Calculations on the (100) surface of BaUTe4 (space group C2/m) (12.3 Å film) with MACE-MPA-0 (machine-learned potential) yield a surface energy σ of 0.3 J m⁻².
Calculations on the (110) facet of Sc₅FeZn₄ (space group P4/mmm) (d_slab = 6.8 Å) with SevenNet-l3i5 (machine-learned potential) yield a surface energy σ of 0.9 J m⁻².
Calculations on the (010) facet of La₆CO₅ (space group C2/m) (d_slab = 5.5 Å) with HISS (remark: doubtful: it includes the strain energy of another functional's geometry) yield a surface energy σ of 1.2 J m⁻².
Calculations on the (010) facet of Hf₅Ga (space group Cmmm) (d_slab = 13.1 Å) with PET-MAD-S 1.6 (machine-learned potential) yield a surface energy σ of 2.2 J m⁻².
Calculations on the (001) facet of CaMgGe (space group Pnma) (d_slab = 4.1 Å) with MS-B86bl (remark: doubtful: it includes the strain energy of another functional's geometry) yield a surface energy σ of 0.7 J m⁻².
Calculations on the (0001) facet of Mg₆RhAg₂ (space group P3̄m1) (d_slab = 8.7 Å) with HSE06 (remark: doubtful: it includes the strain energy of another functional's geometry) yield a surface energy σ of 0.9 J m⁻².
Calculations on the (100) facet of Co₂PtNi (space group I4/mmm) (d_slab = 3.6 Å) with GGA-PBEsol yield a surface energy σ of 2.6 J m⁻².
Calculations on the (11-20) surface of RbNiBr3 (space group P63/mmc) (7.2 Å film) with PET-OMat-S (machine-learned potential) (remark: not the ground state) yield a surface energy σ of 0.1 J m⁻².
Calculations on the (0001) facet of Mg₂RuIn (space group P6₃/mmc) (d_slab = 16.7 Å) with MACE-MPA-0 (machine-learned potential) yield a surface energy σ of 0.8 J m⁻².
With vdW-DF3-opt2, we obtain for the (110) facet of Zr₄PdAu (space group P4/mmm) (d_slab = 7.0 Å) (remark: doubtful: it includes the strain energy of another functional's geometry) a surface energy σ of 2.0 J m⁻².
Calculations on the (112̄0) facet of KCuTe (space group P6̄m2) (d_slab = 15.4 Å) with HSE06 yield a surface energy σ of 0.3 J m⁻².
Calculations on the (101̄1) facet of Y₂Ni₂Se (space group R3̄m) (d_slab = 13.4 Å) with HSE06 (remark: doubtful: it includes the strain energy of another functional's geometry) yield a surface energy σ of 1.4 J m⁻².
Calculations on the (112̄0) facet of BaHfP₂ (space group R3̄m) (d_slab = 7.8 Å) with HSE06 (remark: doubtful: it includes the strain energy of another functional's geometry) yield a surface energy σ of 0.8 J m⁻².
Calculations on the (110) surface of Zr4CrZn3 (space group P4/mmm) (6.9 Å film) with HSE06 (remark: doubtful: it includes the strain energy of another functional's geometry) yield a surface energy σ of 1.5 J m⁻².
With r²SCAN+SOC, we obtain for the (001) facet of PtCu₂ (space group I4₁/amd) (d_slab = 16.7 Å) a surface energy σ of 1.9 J m⁻².
Calculations on the (100) surface of Ti2IrSi2 (space group P4/mbm) (12.2 Å film) with LDA (remark: doubtful: it includes the strain energy of another functional's geometry) yield a surface energy σ of 2.6 J m⁻².
With optPBE-vdW, we obtain for the (010) facet of Mg₂TaN₃ (space group C2/m) (d_slab = 13.9 Å) a surface energy σ of 3.2 J m⁻².
With SevenNet-0 (machine-learned potential), we obtain for the (100) facet of Hf₂TiCrN₄ (space group I4̄m2) (d_slab = 6.6 Å) a surface energy σ of 1.2 J m⁻².
With PET-MAD-S 1.6 (machine-learned potential), we obtain for the (001) facet of V₁₁Ru (space group Immm) (d_slab = 6.2 Å) a surface energy σ of 2.9 J m⁻².
With rSCAN, we obtain for the (100) facet of SrS₃ (strontium trisulfide) (space group Aea2) (d_slab = 16.9 Å) (remark: doubtful: it includes the strain energy of another functional's geometry) a surface energy σ of 0.3 J m⁻².
Calculations on the (100) facet of K₂AgVSe₄ (space group Fddd) (d_slab = 5.9 Å) with PET-OMat-S (machine-learned potential) yield a surface energy σ of 0.6 J m⁻².
With HSE06, we obtain for the (010) surface of Na2Cu2CrTe4 (space group C2/m) (7.9 Å film) (remark: doubtful: it includes the strain energy of another functional's geometry) a surface energy σ of 0.3 J m⁻².
Calculations on the (010) facet of W₃Mo₂Ni (space group Amm2) (d_slab = 9.7 Å) with PET-OMat-S (machine-learned potential) yield a surface energy σ of 3.0 J m⁻².
With SevenNet-0 (machine-learned potential), we obtain for the (001) facet of CaCo₄In₆ (space group I4̄2m) (d_slab = 14.3 Å) a surface energy σ of 0.8 J m⁻².
With HSE06, we obtain for the (112̄0) facet of Lu₂O₂Se (lutetium oxyselenide) (space group P3̄m1) (d_slab = 3.7 Å) a surface energy σ of 1.0 J m⁻².
With r²SCAN+SOC, we obtain for the (001) facet of Ta₂Ru (space group I4/mmm) (d_slab = 9.7 Å) a surface energy σ of 3.9 J m⁻².
With HSE06, we obtain for the (10-10) surface of MoPt5 (space group P-62m) (4.1 Å film) (remark: doubtful: it includes the strain energy of another functional's geometry) a surface energy σ of 2.3 J m⁻².
With PBEsol+U, we obtain for the (001) facet of wolframite-type indium vanadate (space group P2/c) (d_slab = 9.8 Å) (remark: doubtful: it includes the strain energy of another functional's geometry) a surface energy σ of 1.1 J m⁻².
Calculations on the (100) surface of CsGaP (space group Immm) (5.8 Å film) with GGA-PBEsol yield a surface energy σ of 0.7 J m⁻².
Calculations on the (010) facet of Y₂PtSi (space group Amm2) (d_slab = 9.9 Å) with rev-vdW-DF2 (remark: doubtful: it includes the strain energy of another functional's geometry) yield a surface energy σ of 1.6 J m⁻².
With MACE-MPA-0 (machine-learned potential), we obtain for the (010) facet of HfNbCoSi₂ (space group C2/m) (d_slab = 7.6 Å) a surface energy σ of 2.3 J m⁻².
Calculations on the (101) facet of Ti₄NbGa₃ (space group I4/mcm) (d_slab = 6.7 Å) with r²SCAN (remark: doubtful) yield a surface energy σ of 2.0 J m⁻².